Simulation summary

Crystal, Symmetry, System, Method, Remark, Result
gaseous NbCl4(NiPr2), -, -, PBE0-D3(BJ), -, total dipole moment 5.87 D; orbital energy of the HOMO -7.63 eV; computed H-L gap 4.20 eV; zero-point energy (ZPE) 526.7 kJ/mol; standard molar entropy at 298 K 561 J/(mol K); harmonic wavenumber of the strongest infrared band 368 cm^-1
gas-phase dissociation AlF3(py) → AlF3 + pyridine, -, py: pyridine, ωB97M-V//ωB97X-D3(BJ), not checked against measurements, ΔE_diss(0 K) 1.83 eV
NiAl, No. 221, "substitutional W on the Ni sublattice at an anti-phase boundary on (112), R = 1/2[11-1]", DFT (r2SCAN), -, "tungsten Bader net charge at the nearest site to the fault plane -2.43 e; nearest-neighbour distance of W at the site closest to the fault plane 2.534 Å; net atomic charge of W from Bader analysis, far from the fault -3.31 e; shortest interatomic distance to W at a site far from the fault 2.55 Å; V_rel (far from the fault) 8.7 Å³"
gas-phase dissociative electron attachment e⁻ + IrCp(C2Me2) → Ir(C2Me2)⁻ + Cp, -, C2Me2: 2-butyne, PBE0-D3(BJ)//ωB97X-D3(BJ), not checked against measurements; a ground state's spin is unsure, thermochemical reaction threshold ΔE(0 K) 4.21 eV
fluorine substituting for oxygen in amorphous InGaZnO4, -, "where the host O atom was bonded to Ga at 1.86 and 1.90 Å, to Zn at 2.06 Å and to In at 2.29 Å", DFT (r2SCAN), a learned potential made the glass; not checked against measurements; one site in one model, "energy of the oxygen vacancy filling reaction with half a molecule of F2 (defect charge 0 unfilled and +1 filled, Fermi level at the conduction band minimum, negative if favoured) -4.88 eV; energy of the oxygen vacancy filling reaction with half a molecule of F2 (defect charge +2 unfilled and +1 filled, Fermi level at the conduction band minimum, negative if favoured) -4.06 eV"
"Pca2_1 Hf0.5Zr0.5O2:(Al,Ti) with 12.5% Al and 6.25% Ti on the cation sublattice and 3.12% charge-compensating V_O on the O sublattice", -, "relaxed lattice parameters and positions (zero stress), one Hf13Zr13Al4Ti2O62 SQS, no configurational averaging", hybrid DFT (HSE06), the polar phase is strongly distorted; a more distorted form of the stress-free polar phase is lower, "εr^S (static, mean) 24.3; εa at fixed strain (static, long axis) 20.8; b-axis static k value at fixed strain 23.9; low-frequency dielectric constant along [001], the polar axis, at constant strain 28.1"
gaseous [FeCl3]2, -, -, ωB97M(2)//PBE0-D3(BJ), a ground state's spin is unsure, energy of the undecet relative to the singlet 7.6 kJ/mol
hydrogenated amorphous silicon carbide (SiC:H) with 42% H (modelled as Si40C44H60), -, "one NH3 molecule, at one cell's bottleneck, in a ring of 9 Si and 9 C atoms, centred 1.17 Å from the nearest atom of the undisturbed glass, closest contact H to H 1.51 Å, at the transition state", r²SCAN+rVV10, the glass is a bond-switching model; a lower path may be missing, highest harmonic frequency from the guest-only partial Hessian 3580 cm^-1; rigid-host harmonic frequency ω of guest mode 2 (in descending order of frequency) 3550 cm^-1; harmonic vibrational frequency of the guest's 3rd highest mode with the glass atoms frozen 3450 cm^-1; 4th highest harmonic eigenfrequency of the guest with the glass immobilised 1620 cm^-1; 5th highest harmonic eigenfrequency of the guest with the glass immobilised 1600 cm^-1; 6th highest harmonic eigenfrequency of the guest with the glass immobilised 1160 cm^-1
H-covered Ge(110), -, "reaction PH3(g) + H* → PH2* + H2(g) (exchange with a surface group; the two bonds swap partners) at a surface Ge atom, 1.36 nm² slab cell", ωB97M-V//r²SCAN+rVV10 with a CCSD(T) cluster correction, not checked against measurements, "adsorption energy of the reactant before it reacts (negative values mean binding) -0.17 eV; E_rxn (separated products vs. separated reactants) -0.28 eV; ΔE_rxn from the separated reactants to the adsorbed products, prior to desorption -0.33 eV; product desorption energy 0.05 eV"
gas-phase dissociation NMe2⁺ → NMe + CH3⁺, -, parent molecule: dimethylaminyl radical, ωB97M-V//ωB97X-D3(BJ), "not checked against measurements; a ground state's spin is unsure; the ion is taken intact, though it has a lower isomer", dissociation energy at 0 K 4.00 eV
"dehydrated amorphous SiO2 with strained, exposed Si sites and 1.4 free OH/nm²", -, "O atom (bonded to H and C, and to Si of the surface) of intact adsorbed BuOH, coverage = 0.69/nm2", r²SCAN ΔSCF on r²SCAN+rVV10 geometries, "not checked against measurements; one small patch, and a learned potential made the glass; the surface is metastable, as it has a lower form", core-level O 1s binding-energy shift (relative to O bonded to H and C in gaseous BuOH) 2.39 eV; initial-state part of the O 1s shift (relative to O bonded to H and C in gaseous BuOH) 3.63 eV; final-state (screening) part of the O 1s shift (relative to O bonded to H and C in gaseous BuOH) -1.24 eV
bare W(110), -, "reaction MoCl5 → MoCl4* + Cl* at a full inhibitor layer of 1,2,4-triazole (bound by triazole → C2H3N3*; 2.7 per nm²), less one molecule per cell,, 1.48 nm² cell, gas at 10 Pa", transition-state theory on rev-vdW-DF2//r²SCAN+rVV10, not checked against measurements; with estimated vibrations, "Arrhenius activation energy of the reaction from the adsorbed state at 400 °C 0.25 eV; log10 k_fwd (k_fwd in s⁻¹, adsorbed reactant) at 400 °C 11.4; log10 of the backward rate constant (s⁻¹) at 400 °C 11.9; log₁₀ of the forward reaction rate per surface site (s⁻¹) at 400 °C, back reaction ignored 4.1"